Computed values

At the SevenNet-l3i5+D3(BJ) (machine-learned potential) level, Cu2GaBSe4 (space group I-4) shows a second-order elastic constant C44 of 30.35 GPa, a Voigt-Reuss-Hill Poisson ratio ν_VRH of 0.344, an isotropic aggregate VP of 4.239 km/s, a transverse acoustic velocity vT in polycrystalline form of 2.067 km/s and an elastic-constant Debye temperature TD of 258.8 K. According to PET-OMAD-S (machine-learned potential), NaBC (space group P-6m2) has a second-order elastic constant C44 of 37.04 GPa, a Voigt-Reuss-Hill Poisson ratio ν_VRH of 0.297, an isotropic aggregate VP of 10.83 km/s, a transverse acoustic velocity vT in polycrystalline form of 5.815 km/s and an elastic-constant Debye temperature TD of 913.6 K. According to PET-OMat-S+D3(BJ) (machine-learned potential), ZrPb2S5Se (space group P3m1) has a second-order elastic constant C44 of 3.74 GPa and a Voigt-Reuss-Hill Poisson ratio ν_VRH of 0.330. According to GGA-PBEsol, L12 ScIr3 has a second-order elastic constant C44 of 187.1 GPa, a Voigt-Reuss-Hill Poisson ratio ν_VRH of 0.295, an isotropic aggregate VP of 5.069 km/s, a transverse acoustic velocity vT in polycrystalline form of 2.731 km/s and an elastic-constant Debye temperature TD of 369.6 K.